DFT results

TlRbC2O6 (#148), neutral interstitial H (H_i), 30-atom host supercell, chemical potentials taken from the elemental phases by N12 (remark: doubtful: it includes the strain energy of another functional's geometry) → formation energy 0.05 eV
Ni8Ta5 (#166), (10-11) facet, slab thickness = 8.1 Å by optB88-vdW → density of states within about 0.2 eV of the Fermi level 1.077 states/eV per atom